Simulation summary

According to r2SCAN, Mn₁₃Fe₃ (Amm2, No. 38) has a maximum local magnetic moment of 3.62 μ_B, a magnetic polarization J of 0.32 T and a magnitude of the spin polarization at the Fermi level of 18 %.